Simulation summary

Compound & Symmetry & System & Theory & Remark & Result \\
\hline
the aqueous cleavage of the Sn-N bond of Sn(OH)3-NHSn(OH)3 (a cluster model of the oxidised surface of a nitride of Sn) by F⁻ & - & 3 further explicit waters, etchant at 1 mol/L, a path on which the metal first binds the new group & ωB97M-V/C-PCM//B3LYP-D4 & this method missed its lab check; the metal has fewer neighbors than in many solids, so may react far more easily than its film; the metal may hold too few waters; ωB97M-V's barriers on metals are below measured ones; forms with a further bridge, which can be much lower, were left out & log10(k$_{Eyring}$/s⁻¹) per bond at 25 °C with 1 mol/L etchant 1.9 \\
hexagonal wurtzite ZnO(0001) surface hydroxylated with 5.6 bridge-bonded OH per nm² & - & reaction OH* + NH3 → NH2* + H2O (surface group's replacement), 1.08 nm² cell & RPBE//r2SCAN+rVV10 & not checked against measurements; the polar slab has an unscreened field; the product isn't quite the equation's & E(separated products) − E(separated reactants) 0.37 eV; energy change from separated reactants to products still adsorbed on the surface -0.28 eV; E$_{des}$ of the gaseous product 0.65 eV \\
gaseous Ta(GeH3)Cl4 & - & name: tetrachloro(germyl)tantalum & G0W0@ωB97X-D3(BJ)//ωB97X-D3(BJ) & not checked against measurements & BE of occupied level 1 (levels counted from the highest, degeneracies grouped) 9.6 eV; BE of occupied level 2 (levels counted from the highest, degeneracies grouped) 11.5 eV; BE of occupied level 3 (levels counted from the highest, degeneracies grouped) 11.6 eV; BE of occupied level 4 (levels counted from the highest, degeneracies grouped) 11.9 eV; BE of occupied level 5 (levels counted from the highest, degeneracies grouped) 12.2 eV; BE of occupied level 6 (levels counted from the highest, degeneracies grouped) 12.3 eV \\
monoclinic HfO2 & P21/c & Sn on Hf's site next to Sn on Hf's site, charge +1, spin 1/2, about C1 symmetry, nucleus: O with 3 Hf at 2.03 to 2.16 Å, 2.83 Å from the atom with the most spin & HSE06 hybrid DFT & - & isotropic ¹⁷O HFCC -6.44 MHz; ¹⁷O anisotropic HFCC A$_{aniso}$ (A∥ = A$_{iso}$ + 2A_aniso) -7.66 MHz; ¹⁷O quadrupole coupling constant -1.17 MHz; electric field gradient asymmetry parameter 0.61; N↑ − N↓ in the atom's Voronoi cell 0.043 electrons; site-projected net spin of s character (PAW sphere) 0.001 electrons \\
reaction Ru(EtCp)2* + O* → Ru(EtCp)* + cyclo[C(CH2CH3)CHCH(O)CHCH]* on Ru(10-11) & - & - & optB88-vdW//rev-vdW-DF2 & the same calculation in rev-vdW-DF2 missed its lab check; only an estimate, as no saddle converged & activation energy E$_{a}$ (reference: reactants adsorbed separately) 1.54 eV \\
Ta substituting for W at the (112)[1-10] symmetric tilt grain boundary in C11b WSi2 & - & most stable site, one solute atom per 0.82 nm² & r2SCAN meta-GGA & - & distance from the Ta solute to the nearest Si atom 2.60 angstrom; distance from the Ta solute to the nearest W atom 3.39 angstrom; Voronoi volume V$_{V}$ of solute Ta 15.9 Å^3 \\
bare amorphous Al2O3 & - & C atom (in C2H5O; bonded to 2 H, O and C) of reacted EtOH (split into C2H5O (on Al) and H (on O)), coverage 0.90 per nm² & r2SCAN+rVV10 & one small patch, and a learned potential made the glass; other products may be lower & shortest C–H bond 1.09 angstrom; longest C-H bond distance 1.10 angstrom; d(C–O) 1.43 angstrom; C–C bond length 1.51 angstrom; vertical distance above the highest heavy atom of the adsorbate-free surface 2.0 angstrom \\
interstitial H near the interface of SiO2 on Si(111) & - & 0.1 Å into the amorphous SiO2 from interface 1, bonded to 2 Si at charge +1, bonded to 1 Si at charge -1 & HSE06 hybrid DFT & one site in one model; its rebonding leaves an atom further out short of a bond & total spin magnetic moment (q = -1) 0.00 μ_B; minimum bond length at the H atom (H–Si bond), charge state -1 1.481 angstrom; IAO partial charge on H (charge state -1) -0.07 e \\
gaseous Ga(O2CH)3 & - & name: tris(formato)gallium & binary-encounter-Bethe (BEB) theory on G0W0 levels//ωB97X-D3(BJ) & this method missed its lab check & σ$_{max}$ (total electron-impact ionization) 17.4 Å² \\
amorphous phase of In-Ga-Zn-O with 1:4:1 cation stoichiometry & - & O atom (of a hydroxyl; neighbours Ga at 1.83 Å (which has 4 O), Zn at 2.01 Å (5 O); H at 1.008 Å; 1.01 Å from the defect) at interstitial H (charge +1; as a hydroxyl; nearest metals Ga at 2.3 Å, Ga at 2.4 Å, Zn at 2.5 Å, Zn at 2.6 Å and Ga at 3.1 Å) & r2SCAN with a full core hole & such values missed their lab check; a learned potential made the glass & O K-edge XAS onset shift vs. the same atom in the defect-free structure 2.01 eV; shift in the center of gravity of the O K-edge absorption relative to the same atom without the defect 0.97 eV \\
amorphous In-Ga oxide (In:Ga = 2:1) & - & In atom (bonded to 7 O; to 6 O without the defect; 2.94 Å from the defect) at interstitial H (charge -1; as a hydroxyl; nearest metals In at 2.6 Å, In at 2.6 Å, Ga at 2.8 Å, Ga at 2.9 Å and In at 2.9 Å) & LAK on r2SCAN geometries & such values missed their lab check, which had only other elements; a learned potential made the glass; it may ionize in a larger cell; metals trap two of the electrons, and in HSE06 such forms are almost never as stable as charge +1; includes a lasting rearrangement of the glass & C_Q(¹¹⁵In) -152 MHz \\
reaction Ni(CH2CHCH2)(Cp)* → Ni(CH2CCH2)(Cp)* + H* on Ni-terminated δ-Ni2Si(100) (axes b < a < c) precovered with 2.9 N(CH3)2 per nm² & - & 1.05 nm² cell & RPBE//rev-vdW-DF2 & the layer rearranges into a higher form than its reference, and a lower one may exist; an adsorbate's ring lies on the surface, and has nearly left its metal; the reactant is unbound in this method, so this means little & forward activation barrier from the adsorbed reactant 1.28 eV \\
bare Ag(111) following bromine adsorption, 6.9 × 10¹⁴ cm⁻² Br added & - & 0.86 nm² cell & rev-vdW-DF2//r2SCAN+rVV10 & a rebuilt layer, which a real surface needn't reach; r2SCAN+rVV10 missed its lab check on level shifts & E$_{vac}$ − E$_{F}$ 5.67 eV; Φ(modified) − Φ(unmodified) 0.93 eV \\
gaseous Co(CO)2(NO)(NH3) & - & name: amminedicarbonyl(nitrosyl)cobalt & G0W0@ωB97X-D3(BJ)//ωB97X-D3(BJ) & not checked against measurements; spin-contaminated & BE of occupied level 1 (levels counted from the highest, degeneracies grouped) 7.4 eV; BE of occupied level 2 (levels counted from the highest, degeneracies grouped) 7.6 eV; BE of occupied level 3 (levels counted from the highest, degeneracies grouped) 8.2 eV; BE of occupied level 4 (levels counted from the highest, degeneracies grouped) 8.3 eV; BE of occupied level 5 (levels counted from the highest, degeneracies grouped) 8.6 eV; BE of occupied level 6 (levels counted from the highest, degeneracies grouped) 9.3 eV \\
amorphous phase of In-Ga-Zn-O with 5:1:3 cation stoichiometry & - & Ga atom (neighbours O at 1.89, 1.91, 1.98 and 2.11 Å; H at 1.61 Å; nearest metal In at 2.99 Å; 1.61 Å from the defect) at an O vacancy with one H 3.8 Å away (charge -1; as H on metal; the missing O was bonded to 1 Ga and 2 Zn; the metals nearest to the vacant site are In at 1.6 Å, In at 1.8 Å, Zn at 1.9 Å, Zn at 3.5 Å and In at 3.6 Å) & r2SCAN meta-GGA & such values missed their lab check; a learned potential made the glass; it may ionize in a larger cell; metals trap two of the electrons, and in HSE06 such forms are almost never as stable as charge +1 & C_Q (e²qQ/h) of ⁷¹Ga 10.2 MHz; quadrupolar asymmetry parameter η$_{Q}$ 0.82 \\
Sr-site-substituted SrTiO$_{3}$ in the perovskite structure (4 Ba per 8 f.u.) & - & one quasi-random cell, (111) film at -2% biaxial strain, space group Cc, pseudocubic axes a ≤ b ≤ c, single domain at 0 K and fixed strain & r2SCAN+rVV10 with PBEsol's Born charges and ε∞ & this method missed its lab check; functionals disagree on whether it's polar; for one orientation of the dopants; seems to include a switch that may be irreversible; the cell is polar, so this may be a frozen ferroelectric's response; omits the quantum motion that keeps real SrTiO3 non-polar & secant permittivity along the film normal between ±1 MV/cm 333; induced OOP polarization at 1 MV/cm (dielectrically stiffer sense) 8.40 μC cm⁻²; out-of-plane energy storage density at 1 MV/cm (stiffer polarity) 3.71 J/cm³ \\
amorphous In-Zn oxide (In:Zn = 1:2) & - & Zn atom (bonded to 4 O and 1 H; to 5 O without the defect; 1.93 Å from the defect) at an O vacancy holding two H (charge 0; as two H on metals; the missing O was bonded to 2 In and 2 Zn; nearest metals In at 2.1 Å, Zn at 2.2 Å, Zn at 2.4 Å, In at 2.8 Å and Zn at 3.0 Å) & r2SCAN meta-GGA & such values missed their lab check; a learned potential made the glass; includes a lasting rearrangement of the glass & QCC C_Q for Zn-67 9.9 MHz; quadrupolar asymmetry parameter η$_{Q}$ 0.26 \\
indium gallium oxide (amorphous, 3 In per 1 Ga) & - & O atom (bonded to 3 In and 1 Ga; 3.29 Å from the defect) at an O vacancy (charge 0; the missing O was bonded to 3 In; nearest metals In at 1.6 Å, In at 2.2 Å, In at 2.6 Å, In at 2.8 Å and Ga at 3.0 Å) & HSE06 on r2SCAN geometries & such values missed their lab check; a learned potential made the glass & ¹⁷O quadrupolar coupling constant C_Q -1.54 MHz \\
amorphous phase of In-Ga-Zn-O with 5:1:6 cation stoichiometry & - & O atom (of a hydroxyl; neighbours Zn at 1.94 Å (which has 4 O), In at 2.14 Å (5 O); H at 0.976 Å; 0.98 Å from the defect) at interstitial H (charge -1; as a hydroxyl; nearest metals Zn at 2.3 Å, In at 2.5 Å, Ga at 2.8 Å, In at 3.0 Å and Zn at 3.2 Å) & HSE06 on r2SCAN geometries & such values missed their lab check; a learned potential made the glass; it may ionize in a larger cell; metals trap two of the electrons, and in HSE06 such forms are almost never as stable as charge +1; includes a lasting rearrangement of the glass & ¹⁷O quadrupolar coupling constant C_Q 7.03 MHz; quadrupolar asymmetry parameter η$_{Q}$ 0.62 \\
gas-phase reaction Hf(NHtBu)(OMe)3 → Hf(OMe)3 + NHtBu & - & - & PBE0-D3(BJ) & not checked against measurements & ΔrS(298 K, 1 bar) 199 J/(mol K) \\
the aqueous cleavage of the Si-H bond of Si(SiH3)F2-H (a cluster model of silicon) by HF2⁻ with NH4⁺ & - & 3 further explicit waters, etchant at 1 mol/L, its parts already together, associative path & r2SCAN-D4/SMD//B3LYP-D4 & this method missed its lab check; the change with temperature is unreliable & log10 of the per-bond transition state theory rate in s⁻¹ at 80 °C with 1 M preformed etchant complex 7.1 \\
the reaction Rh(acac)(CO)2* → Rh(acac)(CO)* + CO* on Rh(211) precovered with 7.9 O per nm² & - & 1.78 nm² cell, acac: acetylacetonate & harmonic transition-state theory on RPBE//rev-vdW-DF2 & the surface itself rearranges; may be too fast, as any rise to the separated fragments isn't counted; the reactant is unbound in this method, so this means little & log10 k$_{fwd}$ (s⁻¹) at 200 °C -9.7; log10 k$_{fwd}$ (s⁻¹) at 300 °C -5.9; log10 k$_{fwd}$ (s⁻¹) at 400 °C -3.3 \\
elementary step *CH$_{3}$C(O)$_{2}$CHC(CH$_{3}$)O → *acac + *O over Ir(100) & - & acac: acetylacetonate & harmonic transition-state theory on optB88-vdW//rev-vdW-DF2 & the same calculation in rev-vdW-DF2 missed its lab check on barriers & log10 k$_{fwd}$ (s⁻¹) at 200 °C 12.5; log10 k$_{fwd}$ (s⁻¹) at 300 °C 12.7; log10 k$_{fwd}$ (s⁻¹) at 400 °C 12.8; log10 of the reverse reaction rate per site in s⁻¹ at unit coverages and 300 °C 8.2 \\
GaSb (space group F-43m) doped with 2.7×10²⁰ cm⁻³ Sn occupying 1.56% of the Ga sublattice & - & periodic array of neutral dopants, at the undoped r2SCAN+rVV10 lattice, no spin-orbit coupling & r2SCAN meta-GGA & not checked against measurements; the sampled k-points may miss some valleys & E$_{F}$ relative to the CB edge 0.424 eV \\
TaN & P-62m, No. 189 & solute Mg atoms, rich limits set by the pure elements or spontaneous vacancies, ignoring other compounds & PBEsol on r2SCAN geometries & the same calculation in r2SCAN missed its lab check; may not be converged with the cell's size; this route is in doubt & equilibrium activation energy Q for diffusion via Ta vacancies in the Ta-rich limit, measured from its lowest-energy site 7.43 eV; activation energy for Ta-vacancy-mediated diffusion at equilibrium under N-rich conditions, referenced to the most stable site 4.74 eV \\
monoclinic ZrO$_{2}$ & - & substitutional Ru on the Zr site ($\mathrm{Ru_{Zr}}$), charge +2, spin 1, about C1 symmetry, nucleus: Ru with 7 O at 1.84 to 2.15 Å, part of the defect and with the most spin & r2SCAN on HSE06 geometries & the ground state is unsure & N↑ − N↓ in the atom's Voronoi cell 1.304 electrons \\
fluorine loss from adsorbed SiFI3 (SiFI3* → SiI3* + F*) on the Si/Ti-terminated C54-TiSi2(131) slab with bulk axes a < b < c & - & - & rev-vdW-DF2 & this method missed its lab check; an adsorbate has partly split; close to its periodic image, so may depend on the cell's size; the path may rise further; it probably has a faster way to split; only an estimate, as no saddle converged & forward activation barrier from the adsorbed reactant 0.61 eV \\
N adatom on free-standing monolayer GaS & - & - & r2SCAN+rVV10+SOC & the same atoms are lower as another defect; such values missed their lab check & (+1/0) level relative to the valence band maximum 0.04 eV; (+1/0) level's depth below the conduction band minimum 2.76 eV; (+1/0) transition level referenced to vacuum -6.45 eV; (0/−1) level relative to the valence band maximum 1.86 eV; (0/−1) level's depth below the conduction band minimum 0.94 eV; (0/-1) transition level referenced to vacuum -4.63 eV \\
zinc-blende Ge$_{0.5}$Si$_{0.5}$ & - & substitutional Co on the Ge site ($\mathrm{Co_{Ge}}$), ordered model, neutral, 1 unpaired electron, 1e20 defects/cm³ & PBEsol (partly with r2SCAN force constants) + T-matrix and Boltzmann transport & the same calculation in r2SCAN missed its lab check; leaves out scattering by the defect's spin or reorientation; rough, as its electronic state depends on the k-points; the real, disordered material conducts heat much less well & lattice thermal conductivity at 300 K with a boundary scattering length of 20 nm 6.91 W/m·K; lattice thermal conductivity at 300 K with a boundary scattering length of 100 nm 13.0 W/m·K; lattice thermal conductivity at 300 K with a boundary scattering length of 1000 nm 19.9 W/m·K \\
amorphous phase of In-Ga-Zn-O with 2:1:2 cation stoichiometry & - & O atom (bonded to 1 In, 1 Ga and 2 Zn; to 1 Ga and 2 Zn without the defect; 2.78 Å from the defect) at an O vacancy (charge +2; the missing O was bonded to 2 In, 1 Ga and 1 Zn; nearest metals Ga at 2.1 Å, Zn at 2.4 Å, In at 2.4 Å, In at 2.7 Å and Ga at 3.0 Å) & HSE06 on r2SCAN geometries & such values missed their lab check; a learned potential made the glass; includes a lasting rearrangement of the glass & ¹⁷O quadrupolar coupling constant C_Q 3.09 MHz \\
hydrolysis of the Si–O bond in SiF$_{3}$-OAl(OH)$_{2}$(H$_{2}$O) (aluminum silicate cluster model) by water in aqueous solution & - & 3 further explicit waters, in pure water, associative path & r2SCAN-D4/SMD//B3LYP-D4 & this method missed its lab check; the change with temperature is unreliable; the metal has fewer neighbors than in many solids, so may react far more easily than its film; the metal may hold too few waters; forms with a further bridge, which can be much lower, were left out & log10 of the per-bond transition state theory rate in s⁻¹ at 80 °C in pure H2O 6.7; log10 of the per-bond transition state theory rate in s⁻¹ at 160 °C in pure H2O 7.8 \\
transition state of the gas-phase oxidative addition IrCp(CO) + GeH4 → IrH(GeH3)Cp(CO) & - & triplet path & ωB97X-D3(BJ) & - & absolute frequency of the imaginary mode 114 cm⁻¹; net Hirshfeld charge on the first reactant moiety -0.01 e; fragment spin population of reactant 1 1.80 \\